Crystal  Symmetry  Functional  Remark  Heat of formation [eV per atom]
CsTaI6  C2/m, monoclinic  r2SCAN+rVV10  doubtful: it includes the strain energy of another functional's geometry  -1.10